Computed values

crystal  symmetry  method  result  lab value
Mn3S2Se  No. 63  r2SCAN  crystal density 4.75 g/cm3; formation energy with respect to competing phases 33 meV/atom; E_coh 4.05 eV/atom  -
LuO7RbTa2  No. 146  r2SCAN  crystal density 5.51 g/cm3; formation energy with respect to competing phases 156 meV/atom; E_coh 6.78 eV/atom  -
Bi2ClHoO4  No. 123  r²SCAN+rVV10  crystal density 8.66 g/cm3; formation energy with respect to competing phases -82 meV/atom  -
Bi5Tb3Ti  No. 57  r²SCAN+rVV10  crystal density 10.01 g/cm3; formation energy with respect to competing phases 139 meV/atom; density of states at the Fermi energy 0.49 per eV per atom  -
In9Sc  No. 12  r2SCAN  crystal density 7.15 g/cm3; E_coh 2.71 eV/atom; density of states at the Fermi energy 0.43 per eV per atom  -
Mn5NNa5P4  No. 85  r2SCAN  crystal density 3.23 g/cm3; formation energy with respect to competing phases 34 meV/atom; E_coh 3.28 eV/atom  -
IrLiSnTh  No. 216  r2SCAN  crystal density 11.37 g/cm3; formation energy with respect to competing phases 88 meV/atom; E_coh 5.20 eV/atom  -
sodium hexafluorophosphate (NaPF6)  No. 148  r2SCAN  crystal density 3.07 g/cm3; formation energy with respect to competing phases 29 meV/atom; E_coh 4.15 eV/atom  NaPF6 (cubic, Fm-3m): density 2.505 g/cm³
TiVSn  I4/mmm  r2SCAN  crystal density 6.79 g/cm3; E_coh 4.41 eV/atom; density of states at the Fermi energy 0.604 per eV per atom  -
GdNPd  No. 129  PBE  crystal density 9.72 g/cm3; formation energy with respect to competing phases 123 meV/atom; E_coh 5.17 eV/atom; density of states at the Fermi energy 0.44 per eV per atom  -
O6Sc2SrTh  No. 11  r2SCAN  crystal density 6.34 g/cm3; formation energy with respect to competing phases 34 meV/atom; E_coh 7.06 eV/atom  -
KO5V3  No. 2  r²SCAN+U  crystal density 4.27 g/cm3  -
CsNbCl6  P-31c  PBE  crystal density 2.19 g/cm3; formation energy with respect to competing phases 14 meV/atom; E_coh 3.59 eV/atom  -
Au2Cl6Re  No. 87  r²SCAN+rVV10  crystal density 5.69 g/cm3; formation energy with respect to competing phases 99 meV/atom; E_coh 3.15 eV/atom  -
Co2P2RuTc  No. 31  r2SCAN  crystal density 9.01 g/cm3; formation energy with respect to competing phases 1 meV/atom; E_coh 5.31 eV/atom; density of states at the Fermi energy 0.40 per eV per atom  -
I8PoTi  No. 5  r²SCAN+rVV10  crystal density 5.27 g/cm3; E_coh 2.43 eV/atom  -